Simulation summary

Q: What does r2SCAN+rVV10 give for the band of the bend of OH bonded to Si (mixed with the motion of the slab's own bonds; Si-O stretch of OH bonded to Si; the higher in wavenumber of 2 such; 4 modes per cell) at the reacting site before the step O-H* + Hf(OMe)4 → O-Hf(OMe)3* + MeOH on Q³ α-cristobalite SiO₂(101) surface (4.9 SiOH nm⁻²) (1.6 nm² cell) (remark: not checked against measurements)?
A: The out-of-plane IR intensity per cell is 130 km/mol.

Q: What does rev-vdW-DF2 give for the band of the rock of AsH2 bonded to Si (one mode per cell) at the reacting site after the step AsH3(g) → AsH2* + H* (at neighbouring atoms of two dimers in one row (bare Si and bare Ge)) on adsorbate-free Si(001)-(2x1) (2.4 nm² cell) (remark: not checked against measurements; the product may have lower forms)?
A: The out-of-plane IR intensity per cell is 2.3 km/mol.

Task: estimate the PBEsol result for the band of the antisymmetric N-H stretch of weakly hydrogen-bonded NH2 bonded to Si (5 modes per cell) at the reacting site after the step N-H* + MoCl5 → N-MoCl4* + HCl on NH₂/NH-terminated β-Si₃N₄(0001) (6.0 NH₂ nm⁻², 6.0 NH nm⁻²) (1.5 nm² cell) (remark: not checked against measurements; the product may have lower forms).
Answer: out-of-plane IR intensity per cell 41 km/mol